Compound, Symmetry, System, Method, Remark, Magnetic moment [μB per atom]
CrTiCN(110) surface, P4mm, 10.4 Å thick film, HSE06 hybrid DFT, -, 0.60
NaCuF₃(100) surface, Pnma, 5.6 Å thick film, DFT-LDA, -, 0.00
U₄ReOsAl₆, P3̄m1, -, LDA (VWN), -, 0.59
RhPt₅, -, "(100) slab, about 10 Å thick, with nickel in place of the outermost platinum", DFT (PBEsol), -, 0.52
PbMn₂Br₆, C2/m, "2D slab, 1-layer slab", DFT-LDA, -, 1.11
Rh₈Co(110) surface, I4/mmm, 11.3 Å thick film, r²SCAN+rVV10, not the ground state, 0.62
ZrCo2Ni4, -, "(101) film, about 11 Å thick (on the ordered crystal's own axes), with Pd for the outermost Ni", r2SCAN meta-GGA, -, 0.67
TbPt2In, P63/mmc, -, HISS, -, 1.56
Hf3ZrFe4, P4/mmm, "(110) surface, 4.4 Å film", DFT (PBEsol), -, 0.43
PuZnGa, Imma, -, DFT-LDA, -, 1.76
HfVS2Se2, Pm, "sheet, 2 layers", r²SCAN+D3(BJ), -, 0.18
MnRuNiGa(110) surface, F4̄3m, 4.1 Å thick film, HSE06 hybrid DFT, -, 1.12
Pt₂CoNi₄Al₇, Pm, -, r2SCAN meta-GGA, -, 0.08
Fe₂CoPt₃, -, "(010) slab, thickness ≈ 11 Å, indexed as {110} in the underlying tetragonal cell", mBEEF, -, 1.60
VMoS₂Te₂, Cm, -, HSE06+D3(BJ), -, 0.18
Co3Ag2Al, C2/m, "(100) surface, 16.2 Å film", WC, "doubtful: the cells may differ in a second way, such as a distortion that only some of them made, so their differences needn't come from the stated change", 0.78
WTi₂O₆(101̄0) surface, P3̄1m, 17.2 Å thick film, DFT-LDA, -, 0.08
double perovskite La₂NiRuO₆, -, -, HSE06 hybrid DFT, -, 0.40
ScFe4As2, P42/mnm, -, r2SCAN meta-GGA, -, 1.48
Mn₃Fe₂Co₆Ge, Imm2, -, DFT (PBEsol), -, 1.89
SrMnTeO₆(112̄0) surface, P312, 7.6 Å thick film, r2SCAN meta-GGA, -, 0.33
Pt3Ni7, Pmm2, "(110) surface, 8.4 Å film", HISS, "doubtful: the cells may be in different spin or electronic states, so their differences needn't come from the stated change", 0.78
CoNi₃Cu₂(112̄0) surface, P3m1, 7.4 Å thick film, HISS, -, 0.80
Co2TeO3Cl2, P21/m, "sheet, 2 layers", N12, -, 0.75